Simulation summary

wurtzite-derived Zn2PN3 by DFT (r2SCAN) => average volume per atom 10 Å3/atom
tetragonal VRhPd6 (space group P4/mmm) by DFT (PBEsol) => net magnetic moment μ 0.0 Bohr magnetons per atom
Sc2Te3 (space group Fddd) by DFT (PBEsol) => formation energy per atom -1.2 eV atom⁻¹
monoclinic MgCdS2 (space group Cm) by hybrid DFT (HSE06) => calculated density 3.465 g/cm^3, mean NN distance 2.479 Å, lattice parameter a 13.26 Å, lattice constant b 8.189 Å, unit-cell edge length c 9.706 Å, β angle of the conventional unit cell 133.0 deg
tetragonal Mg3CdN2O (space group P4/mmm) by TM => formation energy per atom -1.0 eV atom⁻¹
hexagonal YGe2 (space group P6/mmm) by SCAN => D(E) averaged from about 0.2 eV below to about 0.2 eV above EF 0.433 states/eV per atom, mean Fermi velocity ⟨vF⟩ 7.468 10⁵ m/s
triclinic Ag2Al2STe3 (space group P1), P1 ordering, 42% unlike pairs by hybrid DFT (HSE06) => formation energy per atom -0.6 eV atom⁻¹
orthorhombic MgNiPI (space group Pmm2) by MACE-MPA-0 (machine-learned potential) => formation energy per atom -0.3 eV atom⁻¹
monoclinic Ti4Ge2SnPb (space group P2/m) by MS0 => D(E) averaged from about 0.2 eV below to about 0.2 eV above EF 0.441 states/eV per atom
orthorhombic CaLaPt2Si4 (space group Amm2), constrained to the CaLaNi2Si4 lattice by DFT (PBEsol) => compression modulus 182 GPa
Pb3HgS4 (space group P4/mmm) by LDA (VWN) => D(E) averaged from about 0.2 eV below to about 0.2 eV above EF 0.097 states/eV per atom
monoclinic Sc5GaN6 (space group C2/m), (001) biaxial strain, ε = +1% by hybrid DFT (HSE06) => longest Sc bond length in the first coordination shell 2.265 Å, out-of-plane strain normal to (001) -0.409 %
monoclinic SrC2 (strontium dicarbide) (space group C2/m) by DFT (PBEsol) => CBM effective mass 0.53 m_0
orthorhombic YGa (space group Cmcm) by optB88-vdW => computed band gap Eg 0.0 eV
SrLiBi (space group P-6m2) by DFT (r2SCAN) => Debye temperature from elastic constants 209.5 K
tetragonal SrSc2InGe (space group I4mm) by PET-OMAD-S (machine-learned potential) => compression modulus 48 GPa
rhombohedral PbSrAsBr (space group R3m) by r²SCAN+rVV10 => average volume per atom 32 Å3/atom
Hf3TiC2Se2 (space group P-3m1) by SevenNet-l3i5 (machine-learned potential) => formation energy per atom -1.2 eV atom⁻¹
tetragonal ZrAlNi6 (space group P4/mmm), constrained to the ZrCoNi6 lattice by DFT (PBEsol) => single-crystal elastic constant C33 292.9 GPa, single-crystal elastic constant C44 131.3 GPa, Poisson's ratio (Hill) 0.315, polycrystalline longitudinal elastic wave velocity vl 6.280 km/s, transverse wave speed cT in a polycrystalline solid 3.266 km/s, Debye temperature from elastic constants 481.3 K
Al3BN2Sb2 (space group Pm) by r²SCAN+D4+SOC => D(E) averaged from about 0.2 eV below to about 0.2 eV above EF 0.231 states/eV per atom
tetragonal In3Ga2P4As (space group I-4m2), P = 6 GPa by DFT (PBEsol) => CBM effective mass 0.10 m_0
Na2AlF5 (space group Immm) by PET-MAD-S 1.6 (machine-learned potential) => formation energy per atom -3.5 eV atom⁻¹
tetragonal MnFe4Al3 (space group P4/mmm), under uniaxial strain of +2% in the [001] direction, other dimensions fixed by hybrid DFT (HSE06) => computed band gap Eg 0.0 eV
orthorhombic FeNi5 (space group Cmmm), uniaxial strain ε = +3% along [001] by DFT (r2SCAN) => net magnetic moment μ 1.1 Bohr magnetons per atom